Task: estimate the PBE0-D3(BJ) result for the gas-phase reaction InMe2(Me-amd) → InMe(Me-amd) + Me (Me-amd: N,N'-dimethylacetamidinato).
Answer: In-C distance to the leaving ligand in the reactant 2.154 Å, total Wiberg-Mayer bond order to the leaving ligand 0.84, relaxed force constant of the bond that breaks 191 N/m, Bader charge on the leaving ligand in the reactant -0.40 e and electronic dissociation energy to unrelaxed fragments 311 kJ/mol

Task: estimate the PBE0-D3(BJ) result for the gas-phase reaction InMe(OH)2 → In(OH)2 + Me.
Answer: In-C distance to the leaving ligand in the reactant 2.122 Å, total Wiberg-Mayer bond order to the leaving ligand 0.90, relaxed force constant of the bond that breaks 210 N/m, Bader charge on the leaving ligand in the reactant -0.29 e and electronic dissociation energy to unrelaxed fragments 311 kJ/mol

Task: estimate the PBE0-D3(BJ) result for the gas-phase reaction InPh3 → InPh2 + Ph.
Answer: In-C distance to the leaving ligand in the reactant 2.144 Å, total Wiberg-Mayer bond order to the leaving ligand 0.84, relaxed force constant of the bond that breaks 201 N/m, Bader charge on the leaving ligand in the reactant -0.42 e and electronic dissociation energy to unrelaxed fragments 327 kJ/mol

Task: estimate the PBE0-D3(BJ) result for the gas-phase reaction In(vinyl)3 → In(vinyl)2 + vinyl.
Answer: In-C distance to the leaving ligand in the reactant 2.140 Å, total Wiberg-Mayer bond order to the leaving ligand 0.85, relaxed force constant of the bond that breaks 202 N/m, Bader charge on the leaving ligand in the reactant -0.43 e and electronic dissociation energy to unrelaxed fragments 327 kJ/mol

Task: estimate the PBE0-D3(BJ) result for the gas-phase reaction InMe2(NEt2) → InMe(NEt2) + Me.
Answer: In-C distance to the leaving ligand in the reactant 2.150 Å, total Wiberg-Mayer bond order to the leaving ligand 0.86, relaxed force constant of the bond that breaks 193 N/m, Bader charge on the leaving ligand in the reactant -0.38 e and electronic dissociation energy to unrelaxed fragments 308 kJ/mol